A substitutional silicon impurity at the phosphorus site in cubic SnP (1 in every 16 substituted) was studied in MACE-MPA-0 (machine-learned potential), where its substitution energy equals 0.75 eV. A substitutional silicon impurity at the antimony site (next to 3 Al and 1 Ga) in Ga₂AlAsSb₂ (P3m1, trigonal) (1 in every 8 substituted) was studied in PET-OMAD-S (machine-learned potential), where its substitution energy equals 0.78 eV. A substitutional aluminum impurity at the silicon site in WGeSi (I4mm, tetragonal) (1 in every 9 substituted) was studied in r2SCAN meta-GGA (remark: doubtful: it includes the strain energy of another functional's geometry), where its substitution energy equals -0.23 eV. Within DFT (PBEsol), Mo substituting for W in TiW2CN2 (P-6m2) (1 in 8) is found to have a substitution energy of -0.04 eV. Bi substituting for Te (site 1 of 3) in WMoSTe3 (P3m1) (1 in 12) was studied in rev-vdW-DF2, where its substitution energy equals 1.28 eV. A substitutional chlorine impurity at the selenium site (site 1 of 4) in NbW₂MoSe₈ (Pmm2, orthorhombic) (1 in every 16 substituted) was studied in rev-vdW-DF2 (remark: doubtful: it includes the strain energy of another functional's geometry), where its substitution energy equals 0.26 eV. A substitutional gallium impurity at the tin site (next to 6 S) in ordered SnS₁.₇₅Se₀.₂₅ (R3m, rhombohedral) (1 in every 8 substituted) was studied in SevenNet-0 (machine-learned potential), where its substitution energy equals 0.05 eV. A substitutional sulfur impurity at the oxygen site (site 2 of 2) in SiO₂ (P6₃22, hexagonal) (1 in every 24 substituted) was studied in DFT (PBE), where its substitution energy equals 4.26 eV. Within DFT (PBE), a substitutional chromium impurity at the tungsten site in WSiC₂ (R3m, rhombohedral) (1 in every 7 substituted) is found to have a substitution energy of -0.19 eV. A substitutional indium impurity at the niobium site in SnNbS₄ (P3m1, trigonal) (1 in every 4 substituted) was studied in DFT-LDA (remark: doubtful: it includes the strain energy of another functional's geometry), where its substitution energy equals 2.26 eV. Within DFT (PBEsol), a substitutional zinc impurity at the indium site in ScInO₃ (R3c, rhombohedral) (1 in every 8 substituted) is found to have a substitution energy of 2.54 eV. A substitutional magnesium impurity at the aluminum site in AlN (Fm3̄m, cubic) (1 in every 16 substituted) was studied in PET-MAD-S 1.6 (machine-learned potential), where its substitution energy equals 1.59 eV.